Simulation summary

clean TiN(100) slab, surface Ti atom (bonded to 5 N, and to C of the adsorbate; 0.1 Å above the adsorbate-free surface's top heavy atom; one of 2 alike) beside the adsorbed product of the step ZnEt* → Zn* + Et* (earlier: ZnEt2 dissociates at its bond to Et), adsorbed at an areal density of 0.86/nm²; RPBE ΔSCF on r2SCAN+rVV10 geometries (remark: its lab check passed, but had no case like this; its calibration, in a metal, may not carry over; the product may have lower forms); core-level Ti 2p3/2 binding energy (from the Fermi level, calibrated to one measured line) 455.04 eV
clean rutile TiO₂(110) surface, surface Ti atom (bonded to 5 O, and to N of the adsorbate; 0.7 Å below the adsorbate-free surface's top heavy atom) beside the adsorbed product of the step SiH3(NiPr2) → SiH3* + NiPr2*, adsorbed at an areal density of 0.87/nm²; HSE06 ΔSCF on r2SCAN+rVV10 geometries (remark: its lab check passed, but had no case like this; its calibration, in a metal, may not carry over; the product may have lower forms; less sure for a transition metal in a compound); core-level Ti 2p3/2 binding energy (from the vacuum level of the adsorbate-free surface, calibrated to one measured line) 463.22 eV
bare C54-TiSi2(001), surface Ti atom (bonded to H and 8 Si, and to Si of the adsorbate; level with the adsorbate-free surface's top heavy atom; one of 2 alike) beside reacted SiH3Cl (split into SiH3 (on Si and Ti) and Cl (on Ti)), coverage 0.64 per nm²; PBEsol ΔSCF on r2SCAN+rVV10 geometries (remark: its lab check passed, but had no case like this; the thin slab distorts; the surface is metastable, as it has a lower form; its calibration, in a metal, may not carry over; other products may be lower); core-level Ti 2p3/2 binding energy (from the Fermi level, calibrated to one measured line) 453.83 eV
Ti(0001) (clean surface), surface Ti atom (bonded to H and 9 Ti; level with the adsorbate-free surface's top heavy atom; one of 2 alike) beside reacted EtSH (split into C2H5S (on Ti) and H (on Ti)), adsorbed at an areal density of 0.84/nm²; r2SCAN ΔSCF on r2SCAN+rVV10 geometries (remark: its lab check passed, but had no case like this; other products may be lower); core-level Ti 2p3/2 binding energy (from the Fermi level, calibrated to one measured line) 453.63 eV; core-level Ti 2p3/2 binding-energy shift (relative to the substrate's own line) -0.09 eV; initial-state part of the Ti 2p3/2 shift (relative to the substrate's own line) 0.03 eV; final-state (screening) part of the Ti 2p3/2 shift (relative to the substrate's own line) -0.12 eV